DFT results

Q: What does r2SCAN give for the (001) surface plane of CoGe₂Th (Cmcm, no. 63) (spin-restricted)?
A: The E_surf is 1.30 J/m2.

Task: estimate the r2SCAN result for Ba₄Mn₈O₂₇Sr₅Ti (R3m, no. 160).
Answer: volume per atom 12.9 Å³ per atom